{"formula": "vacant O site near the interface of SiO2 on 4H-SiC (0001) and (000-1)", "case": "5.0 Å into the amorphous SiO2 from interface 1, the Si face, (0001), of 4H-SiC against SiO2", "xc": "HISS", "remark": "one site in one model; the same calculation in HSE06 missed its lab check", "Fermi level above the 4H-SiC VBM at which charge states +2 and 0 have equal formation energy [eV]": 0.39}